First-principles data

Ru growth on the Ru(0001) surface by thermal ALD with Ru(acac)3/O2/H2 cycles, doses: 10 Pa for 2 s then 100 Pa for 10 s then 100 Pa for 10 s, with 5 s purges, acac: acetylacetonate | a mean-field microkinetic model on r2SCAN+rVV10//rev-vdW-DF2 (worse than guessing on published processes) (remark: this model missed its lab check; the model has no sink for the precursor's carbon, so any that stays limits growth) | ALD window lower temperature limit, 50–400 °C scan: 175 °C
thermal ALD of Rh on Rh(111) from Rh(hfac)(CO)2, then O3, doses: 10 Pa for 2 s then 100 Pa for 10 s, with 5 s purges, hfac: hexafluoroacetylacetonate | a mean-field microkinetic model on rev-vdW-DF2 (worse than guessing on published processes) (remark: this model missed its lab check; the model has no sink for the precursor's carbon, so any that stays limits growth; rests on which adsorbates are assumed to crowd each other; the precursor may go on decomposing, so the real window may end far lower; the film may be impure) | ALD window lower temperature limit, 50–400 °C scan: 375 °C
thermal ALD of Ir on Ir(111) from IrCl3, then H2, doses: 10 Pa for 2 s then 100 Pa for 10 s, with 5 s purges | a mean-field microkinetic model on rev-vdW-DF2 (worse than guessing on published processes) (remark: this model missed its lab check; near this end, growth may be false, as a reactant would probably just condense) | ALD window lower temperature limit, 50–400 °C scan: 100 °C | highest temperature of the ALD window, scanned from 50 to 400 °C: 225 °C